Calculated properties

When Pb3Ge3WO12 (R3, rhombohedral) is calculated with PET-OMat-S (machine-learned potential), the average volume per atom is 18.1 Å3/atom. We ran MACE-MPA-0 (machine-learned potential) on GeTiO4 (P-42_1m, tetragonal) and found that its average volume per atom is 10.2 Å3/atom. When RhCo (P-6m2, hexagonal) (-2% (0001) biaxial strain) is calculated with PET-OMat-S (machine-learned potential), the average volume per atom is 12.2 Å3/atom. We ran DFT (PBEsol) on GaAlO3 (Cm, monoclinic) ([001] axis strained uniaxially by +3%) and found that its average volume per atom is 10.1 Å3/atom.